DFT results

ferroelectric orthorhombic HfO2, aluminum-on-hafnium substitution, charge +1, spin 1, about C1 symmetry, nucleus: O with 1 Al at 1.95 Å and 2 Hf at 2.05 to 2.20 Å, 2.42 Å from the atom with the most spin
functional: DD-PBE0 on HSE06 geometries
remark: a lower, rearranged state exists; the electron may be partly the host's own
¹⁷O A_iso: -14.7 MHz
uniaxial hyperfine constant b of the oxygen-17 nucleus (A∥ = a + 2b): -10.1 MHz
electric quadrupole interaction constant eQV_zz/h of O-17: -1.93 MHz
net unpaired spin inside the atomic Voronoi polyhedron: 0.166 electrons

alpha-quartz SiO2 (P3221), Al on Si's site next to As on Si's site, charge -1, spin 1/2, about C1 symmetry, nucleus: O with 1 Si at 1.61 Å and 1 As at 1.75 Å, 1.75 Å from the atom with the most spin
functional: r2SCAN on HSE06 geometries
remark: this charge is never the stable one; in a test radical the isotropic part was over 25% off the all-electron value
¹⁷O A_iso: -32.9 MHz
uniaxial hyperfine constant b of the oxygen-17 nucleus (A∥ = a + 2b): -7.49 MHz

α-Al2O3 (R-3c), Ge on Al's site next to a vacancy of O, charge -2, spin 1/2, about C1 symmetry, nucleus: O with 4 Al at 1.86 to 1.96 Å, 3.0 Å from the atom with the most spin
functional: PBEsol on HSE06 geometries
¹⁷O A_iso: -24.2 MHz
uniaxial hyperfine constant b of the oxygen-17 nucleus (A∥ = a + 2b): -2.33 MHz
electric quadrupole interaction constant eQV_zz/h of O-17: 1.87 MHz
net unpaired spin inside the atomic Voronoi polyhedron: 0.024 electrons

InGaZnO4 (P2/m), zinc on the gallium site next to the hydrogen interstitial, Ga and Zn ordered in rows, charge +1, spin 1/2, about C1 symmetry, nucleus: O with 1 Ga at 1.94 Å and 2 Zn at 2.05 to 2.06 Å, with the most spin
functional: DD-PBE0 on HSE06 geometries
¹⁷O A_iso: -50.9 MHz
uniaxial hyperfine constant b of the oxygen-17 nucleus (A∥ = a + 2b): -115 MHz
electric quadrupole interaction constant eQV_zz/h of O-17: -11.5 MHz
net unpaired spin inside the atomic Voronoi polyhedron: 0.746 electrons